formula, space group, method, result
InAl2N3, Cc, r2SCAN shifted to the HSE06 gap, long-wavelength refractive index 2.19; electronic contribution to the dielectric constant 4.79; refractive index n (λ = 589 nm) 2.26; Δn (long-wavelength limit) 0.033; Δn at 589 nm 0.037; Abbe no. 21
EuAt2, P-3m1, r2SCAN+rVV10 shifted to the HSE06 gap, long-wavelength refractive index 2.01; electronic contribution to the dielectric constant 4.05; refractive index n (λ = 589 nm) 2.10; Δn (long-wavelength limit) 0.054; Δn at 589 nm 0.089; Abbe no. 13
CrTeCl, P3m1, r2SCAN+rVV10 shifted to the HSE06 gap, long-wavelength refractive index 2.83; electronic contribution to the dielectric constant 8.01; refractive index n (λ = 589 nm) 3.56; Δn (long-wavelength limit) 0.371; Δn at 589 nm 0.660; lowest photon energy with direct absorption coefficient α_dir ≥ 1 μm⁻¹ 2.20 eV
CaSnWO6, P-31c, r2SCAN shifted to the HSE06 gap, long-wavelength refractive index 2.03; electronic contribution to the dielectric constant 4.13; refractive index n (λ = 589 nm) 2.09; Δn (long-wavelength limit) 0.130; Δn at 589 nm 0.144; Abbe no. 23
ZnPt(NH3)4(C2O4)2·4H2O, Immm, r2SCAN shifted to the HSE06 gap + spin-orbit coupling, long-wavelength refractive index 1.59; electronic contribution to the dielectric constant 2.52; refractive index n (λ = 589 nm) 1.61; Δn (long-wavelength limit) 0.166; Δn at 589 nm 0.177; Abbe no. 51
Ba2CeO4, I4/mmm, r2SCAN shifted to the HSE06 gap, long-wavelength refractive index 1.96; electronic contribution to the dielectric constant 3.85; refractive index n (λ = 589 nm) 2.00; Δn (long-wavelength limit) 0.069; Δn at 589 nm 0.074; Abbe no. 31
BaAl2TeO6, C2/c, r2SCAN shifted to the HSE06 gap, long-wavelength refractive index 1.81; electronic contribution to the dielectric constant 3.26; refractive index n (λ = 589 nm) 1.84; Δn (long-wavelength limit) 0.097; Δn at 589 nm 0.105; Abbe no. 36
C8H18N2NiS2, Pc, r2SCAN+rVV10 shifted to the HSE06 gap, long-wavelength refractive index 1.75; electronic contribution to the dielectric constant 3.05; refractive index n (λ = 589 nm) 1.78; Δn (long-wavelength limit) 0.138; Δn at 589 nm 0.155; Abbe no. 35
Bi2OF4, C2/c, r2SCAN shifted to the HSE06 gap + spin-orbit coupling, long-wavelength refractive index 2.00; electronic contribution to the dielectric constant 3.99; refractive index n (λ = 589 nm) 2.05; Δn (long-wavelength limit) 0.041; Δn at 589 nm 0.046; Abbe no. 29
FrCrBr3, C2/m, r2SCAN+U+rVV10 shifted to the HSE06 gap, long-wavelength refractive index 1.85; electronic contribution to the dielectric constant 3.41; refractive index n (λ = 589 nm) 1.89; Δn (long-wavelength limit) 0.036; Δn at 589 nm 0.038; lowest photon energy with direct absorption coefficient α_dir ≥ 1 μm⁻¹ 2.82 eV
Ce3AgGeS7, P63, r2SCAN shifted to the HSE06 gap, long-wavelength refractive index 2.39; electronic contribution to the dielectric constant 5.73; refractive index n (λ = 589 nm) 2.49; Δn (long-wavelength limit) 0.013; Δn at 589 nm 0.009; Abbe no. 19
LiNi2O4, Imma, r2SCAN+U shifted to the HSE06 gap, long-wavelength refractive index 2.57; electronic contribution to the dielectric constant 6.58; refractive index n (λ = 589 nm) 2.86; Δn (long-wavelength limit) 0.175; Δn at 589 nm 0.112; lowest photon energy with direct absorption coefficient α_dir ≥ 1 μm⁻¹ 2.43 eV
CeTiO3Cl, C2/m, r2SCAN+U shifted to the HSE06 gap, long-wavelength refractive index 1.99; electronic contribution to the dielectric constant 3.95; refractive index n (λ = 589 nm) 2.04; Δn (long-wavelength limit) 0.052; Δn at 589 nm 0.067; lowest photon energy with direct absorption coefficient α_dir ≥ 1 μm⁻¹ 2.67 eV
CaPb2SnCl8, P2/m, r2SCAN shifted to the HSE06 gap + spin-orbit coupling, long-wavelength refractive index 2.00; electronic contribution to the dielectric constant 4.01; refractive index n (λ = 589 nm) 2.09; Δn (long-wavelength limit) 0.044; Δn at 589 nm 0.037; Abbe no. 15
Na2GaTiCl6, P1, r2SCAN+U+rVV10 shifted to the HSE06 gap, long-wavelength refractive index 1.85; electronic contribution to the dielectric constant 3.41; refractive index n (λ = 589 nm) 1.92; Δn (long-wavelength limit) 0.027; Δn at 589 nm 0.045; lowest photon energy with direct absorption coefficient α_dir ≥ 1 μm⁻¹ 2.60 eV
KSbBr2F4, P4_2/m, r2SCAN shifted to the HSE06 gap, long-wavelength refractive index 1.53; electronic contribution to the dielectric constant 2.35; refractive index n (λ = 589 nm) 1.55; Δn (long-wavelength limit) 0.091; Δn at 589 nm 0.102; Abbe no. 37